Relaxed structures from a DFT study of N on O's site in HfZrO4 (Pc); polar orthorhombic phase, Hf and Zr in alternate (001) planes, at a 3-fold site of O

They can include metastable forms, forms that only their symmetry keeps from distorting, and reference structures, such as a clean host or a free molecule. Many lattices were held, and may come from another functional. Learned potentials proposed many of the starting structures, and made any amorphous part.

A supercell with the defect (16 Hf, 1 N, 63 O and 16 Zr atoms, charge +2, net moment 1 μB), relaxed in r2SCAN:
96
Lattice="10.5309 0 -0.0159 -0.0154 5.0511 10.1562 5.2654 -10.1022 -0.008" pbc="T T T"
Hf 5.435 -8.939 0.003
Hf 8.077 -6.222 0.002
Hf 10.685 -3.883 0.019
O 11.933 -5.309 1.236
O 4.067 -4.891 1.214
O 6.672 -0.196 1.239
O 4.051 0.207 1.248
O 9.312 0.183 1.249
O 6.685 -5.238 1.254
O 9.322 -4.868 1.279
O 1.428 -0.201 1.282
O 3.387 -2.171 1.744
O 5.971 -7.971 1.828
O 11.214 -7.947 1.797
O 8.601 -7.22 1.823
O 13.862 -7.236 1.763
O 5.951 -2.885 1.804
O 11.275 -2.896 1.85
O 8.598 -2.179 1.795
Zr 13.098 -3.939 2.366
Zr 5.136 -1.135 2.442
Zr 5.115 -6.264 2.51
Zr 10.39 -6.232 2.545
Zr 7.732 -3.871 2.521
Zr 10.376 -1.194 2.518
Zr 2.481 1.174 2.544
Zr 7.747 1.185 2.518
O 6.524 -5.31 3.81
O 11.784 -5.031 3.813
O 3.905 -4.93 3.763
O 9.084 -4.876 3.829
O 6.481 -0.215 3.806
O 3.907 0.173 3.823
O 9.114 0.175 3.816
O 1.222 -0.232 3.877
N 2.851 -2.696 4.198
O 12.426 -7.861 4.298
O 15.072 -7.25 4.343
O 7.065 -2.832 4.333
O 4.211 -2.39 4.338
O 9.853 -2.232 4.331
O 9.832 -7.212 4.381
O 1.937 2.118 4.405
Hf 13.335 -6.202 5.05
Hf 8.063 -6.277 5.072
Hf 5.502 -4.015 5.087
Hf 10.563 -3.955 5.128
Hf 8.076 -1.183 5.066
Hf 5.479 1.187 5.061
Hf 10.667 1.192 5.086
Hf 2.767 -0.881 5.254
O 6.669 -5.246 6.333
O 11.923 -5.226 6.315
O 14.553 -4.837 6.304
O 6.704 -0.187 6.318
O 9.313 0.174 6.342
O 9.283 -4.883 6.354
O 11.912 -0.076 6.424
O 4.089 0.262 6.369
O 11.286 -2.798 6.715
O 5.939 -2.88 6.84
O 8.609 -2.204 6.847
O 3.307 -2.089 6.932
O 0.665 2.214 6.911
O 5.966 2.168 6.874
O 3.303 2.912 6.92
O 8.571 2.897 6.859
Zr 10.383 -6.257 7.626
Zr 15.601 -6.228 7.616
Zr 7.713 -3.854 7.638
Zr 12.997 -3.845 7.58
Zr 5.119 -1.189 7.633
Zr 10.363 -1.172 7.626
Zr 7.74 1.189 7.61
Zr 2.458 1.269 7.721
O 6.474 -5.235 8.897
O 11.748 -5.217 8.869
O 9.118 -4.847 8.886
O 14.367 -4.848 8.873
O 6.492 -0.183 8.889
O 11.727 -0.167 8.912
O 3.851 0.187 8.895
O 9.108 0.194 8.904
O 7.151 -2.849 9.432
O 12.393 -2.842 9.371
O 4.537 -2.2 9.439
O 9.779 -2.194 9.403
O 7.154 2.207 9.422
O 4.521 2.855 9.416
O 9.792 2.863 9.439
O 1.888 2.194 9.51
Hf 10.688 -3.862 10.123
Hf 13.322 -1.194 10.097
Hf 5.441 1.178 10.13
Hf 8.065 3.883 10.134
Hf 2.798 3.906 10.151

A supercell with the defect (16 Hf, 1 N, 63 O and 16 Zr atoms, charge +2, net moment 1 μB), relaxed in HSE06:
96
Lattice="10.5309 0 -0.0159 -0.0154 5.0511 10.1562 5.2654 -10.1022 -0.008" pbc="T T T"
Hf 5.432 -8.933 0.013
Hf 8.074 -6.225 0.012
Hf 10.681 -3.878 0.029
Hf 2.81 -1.15 0.007
Hf 8.078 -1.173 -0.013
O 11.943 -5.298 1.242
O 4.072 -4.897 1.225
O 6.681 -0.184 1.246
O 6.693 -5.225 1.261
O 9.33 -4.877 1.286
O 1.437 -0.189 1.29
O 4.062 0.199 1.253
O 9.321 0.172 1.255
O 3.404 -2.185 1.731
O 5.982 -7.953 1.814
O 11.227 -7.93 1.783
O 13.874 -7.251 1.751
O 8.613 -7.233 1.811
O 5.967 -2.864 1.79
O 11.29 -2.88 1.838
O 8.611 -2.195 1.784
Zr 13.098 -3.94 2.372
Zr 5.138 -1.127 2.444
Zr 5.109 -6.268 2.522
Zr 7.727 -3.868 2.531
Zr 10.371 -1.197 2.528
Zr 7.744 1.189 2.527
Zr 10.388 -6.231 2.553
Zr 2.478 1.179 2.551
O 6.509 -5.298 3.815
O 11.766 -5.014 3.812
O 3.888 -4.942 3.767
O 9.072 -4.886 3.834
O 6.468 -0.2 3.806
O 3.895 0.165 3.822
O 9.1 0.161 3.818
O 1.211 -0.223 3.883
N 2.873 -2.681 4.186
O 12.417 -7.849 4.283
O 15.063 -7.265 4.326
O 7.062 -2.825 4.321
O 4.212 -2.396 4.329
O 9.85 -2.244 4.316
O 9.823 -7.221 4.364
O 1.927 2.131 4.387
Hf 8.062 -6.283 5.079
Hf 13.336 -6.209 5.062
Hf 5.507 -4.012 5.104
Hf 10.555 -3.954 5.14
Hf 8.075 -1.188 5.077
Hf 5.479 1.194 5.069
Hf 10.668 1.196 5.095
Hf 2.77 -0.884 5.264
O 6.682 -5.232 6.339
O 11.933 -5.214 6.32
O 14.567 -4.852 6.313
O 6.717 -0.175 6.323
O 9.326 0.162 6.348
O 9.293 -4.897 6.363
O 11.927 -0.065 6.432
O 4.103 0.245 6.37
O 11.296 -2.784 6.703
O 5.953 -2.867 6.835
O 8.621 -2.222 6.834
O 8.585 2.879 6.848
O 3.32 -2.105 6.918
O 0.677 2.231 6.897
O 5.978 2.184 6.86
O 3.316 2.892 6.904
Zr 10.379 -6.262 7.637
Zr 15.6 -6.232 7.628
Zr 7.712 -3.852 7.65
Zr 12.992 -3.841 7.586
Zr 5.114 -1.194 7.643
Zr 10.362 -1.174 7.634
Zr 7.736 1.19 7.619
Zr 2.455 1.274 7.731
O 6.458 -5.222 8.9
O 11.73 -5.204 8.871
O 9.101 -4.861 8.891
O 14.349 -4.861 8.875
O 6.475 -0.169 8.891
O 11.71 -0.154 8.915
O 3.833 0.174 8.897
O 9.093 0.181 8.906
O 7.14 -2.837 9.419
O 12.381 -2.829 9.351
O 4.525 -2.211 9.425
O 9.768 -2.204 9.387
O 7.142 2.219 9.405
O 4.508 2.84 9.397
O 9.78 2.851 9.425
O 1.874 2.209 9.492
Hf 10.686 -3.854 10.129
Hf 13.318 -1.2 10.106
Hf 5.438 1.184 10.141

A supercell with the defect (16 Hf, 1 N, 63 O and 16 Zr atoms, charge +2, net moment 1 μB), relaxed in PBEsol:
96
Lattice="10.5309 0 -0.0159 -0.0154 5.0511 10.1562 5.2654 -10.1022 -0.008" pbc="T T T"
Hf 5.434 -8.938 0.003
Hf 8.076 -6.221 0.001
Hf 10.685 -3.883 0.019
O 11.93 -5.311 1.243
O 4.066 -4.891 1.221
O 6.673 -0.194 1.245
O 6.683 -5.235 1.262
O 9.319 -4.869 1.286
O 1.428 -0.201 1.289
O 4.05 0.208 1.252
O 9.312 0.182 1.257
O 3.395 -2.174 1.743
O 5.975 -7.965 1.825
O 11.218 -7.945 1.796
O 8.606 -7.223 1.821
O 13.867 -7.238 1.762
O 5.957 -2.878 1.8
O 11.28 -2.892 1.846
O 8.603 -2.183 1.792
Zr 13.096 -3.938 2.368
Zr 5.138 -1.128 2.438
Zr 5.112 -6.261 2.509
Zr 10.387 -6.231 2.543
Zr 7.729 -3.872 2.521
Zr 10.374 -1.194 2.517
Zr 2.479 1.173 2.542
Zr 7.744 1.185 2.517
O 6.525 -5.314 3.813
O 11.784 -5.031 3.817
O 3.905 -4.925 3.767
O 9.083 -4.876 3.831
O 6.48 -0.217 3.808
O 3.907 0.169 3.822
O 9.111 0.175 3.82
O 1.215 -0.229 3.877
N 2.86 -2.685 4.178
O 12.427 -7.865 4.295
O 15.071 -7.246 4.336
O 7.065 -2.836 4.329
O 4.207 -2.392 4.338
O 9.853 -2.23 4.328
O 9.833 -7.211 4.375
O 1.939 2.113 4.402
Hf 13.334 -6.202 5.049
Hf 8.065 -6.28 5.071
Hf 5.506 -4.02 5.088
Hf 10.563 -3.956 5.13
Hf 8.078 -1.185 5.065
Hf 5.478 1.185 5.059
Hf 10.666 1.193 5.084
Hf 2.761 -0.884 5.252
O 6.67 -5.246 6.341
O 11.922 -5.226 6.324
O 14.553 -4.84 6.313
O 6.702 -0.187 6.324
O 9.311 0.173 6.348
O 9.282 -4.886 6.36
O 11.905 -0.077 6.432
O 4.087 0.261 6.375
O 11.285 -2.798 6.719
O 5.943 -2.877 6.838
O 8.612 -2.207 6.846
O 3.307 -2.094 6.93
O 0.669 2.219 6.905
O 5.968 2.171 6.871
O 3.308 2.908 6.918
O 8.573 2.892 6.856
Zr 10.381 -6.256 7.624
Zr 15.596 -6.227 7.614
Zr 7.708 -3.853 7.637
Zr 12.994 -3.847 7.58
Zr 5.113 -1.187 7.629
Zr 10.359 -1.171 7.624
Zr 7.736 1.186 7.608
Zr 2.453 1.269 7.717
O 6.471 -5.236 8.899
O 11.746 -5.218 8.873
O 9.116 -4.845 8.887
O 14.364 -4.848 8.877
O 6.489 -0.185 8.892
O 11.724 -0.167 8.915
O 3.848 0.19 8.897
O 9.105 0.194 8.906
O 7.151 -2.852 9.428
O 12.394 -2.845 9.367
O 4.536 -2.198 9.432
O 9.779 -2.19 9.399
O 7.154 2.204 9.414
O 4.522 2.86 9.413
O 9.791 2.863 9.432
O 1.888 2.193 9.505
Hf 10.689 -3.86 10.12
Hf 13.322 -1.192 10.096
Hf 5.441 1.179 10.128
Hf 2.798 3.908 10.148
Hf 8.067 3.881 10.133

A supercell with the defect (16 Hf, 1 N, 63 O and 16 Zr atoms, charge +2, net moment 1 μB), relaxed in RPBE:
96
Lattice="10.5309 0 -0.0159 -0.0154 5.0511 10.1562 5.2654 -10.1022 -0.008" pbc="T T T"
Hf 5.437 -8.942 -0.006
Hf 8.078 -6.22 -0.007
Hf 10.688 -3.884 0.009
O 11.921 -5.321 1.236
O 4.057 -4.882 1.209
O 6.659 -0.208 1.233
O 4.036 0.221 1.243
O 9.298 0.194 1.246
O 6.671 -5.25 1.25
O 9.309 -4.857 1.274
O 1.415 -0.215 1.275
O 11.202 -7.959 1.821
O 8.589 -7.209 1.845
O 13.852 -7.227 1.783
O 5.935 -2.898 1.828
O 3.372 -2.158 1.759
O 8.585 -2.168 1.815
O 5.96 -7.985 1.85
O 11.262 -2.909 1.868
Zr 13.091 -3.935 2.362
Zr 5.131 -1.132 2.429
Zr 5.112 -6.262 2.496
Zr 10.387 -6.227 2.537
Zr 7.727 -3.876 2.509
Zr 10.373 -1.193 2.505
Zr 2.478 1.168 2.534
Zr 7.742 1.18 2.507
O 6.537 -5.33 3.798
O 11.797 -5.048 3.807
O 3.916 -4.92 3.752
O 9.094 -4.859 3.817
O 6.485 -0.24 3.798
O 3.918 0.175 3.811
O 9.121 0.189 3.806
O 1.225 -0.242 3.859
N 2.831 -2.714 4.211
O 12.449 -7.89 4.315
O 7.079 -2.851 4.343
O 9.874 -2.208 4.347
O 9.857 -7.189 4.397
O 15.093 -7.225 4.36
O 4.192 -2.389 4.355
O 1.964 2.089 4.427
Hf 13.333 -6.202 5.041
Hf 8.068 -6.278 5.064
Hf 5.503 -4.024 5.072
Hf 10.574 -3.949 5.116
Hf 8.078 -1.184 5.054
Hf 5.479 1.181 5.051
Hf 10.664 1.191 5.073
Hf 2.754 -0.883 5.24
O 6.658 -5.261 6.33
O 11.914 -5.234 6.313
O 9.273 -4.867 6.345
O 14.541 -4.825 6.301
O 6.686 -0.201 6.314
O 9.295 0.188 6.337
O 11.889 -0.091 6.42
O 4.071 0.277 6.367
O 11.277 -2.808 6.738
O 5.928 -2.888 6.85
O 8.597 -2.19 6.866
O 0.654 2.201 6.93
O 5.954 2.157 6.893
O 3.292 2.928 6.945
O 8.558 2.91 6.881
O 3.292 -2.076 6.955
Zr 10.384 -6.25 7.613
Zr 15.6 -6.224 7.604
Zr 7.708 -3.855 7.625
Zr 12.997 -3.846 7.573
Zr 5.115 -1.184 7.621
Zr 10.355 -1.168 7.617
Zr 7.736 1.184 7.598
Zr 2.454 1.263 7.705
O 6.486 -5.25 8.884
O 11.762 -5.232 8.858
O 9.132 -4.828 8.871
O 14.381 -4.832 8.864
O 6.505 -0.2 8.879
O 11.74 -0.184 8.903
O 3.865 0.207 8.885
O 9.119 0.21 8.894
O 7.171 -2.872 9.446
O 12.417 -2.867 9.393
O 9.8 -2.172 9.419
O 7.179 2.182 9.439
O 4.55 2.886 9.437
O 4.56 -2.177 9.454
O 1.913 2.17 9.523
O 9.816 2.886 9.456
Hf 10.691 -3.863 10.113
Hf 13.324 -1.189 10.088
Hf 5.442 1.177 10.12
Hf 2.8 3.909 10.134
Hf 8.068 3.884 10.123
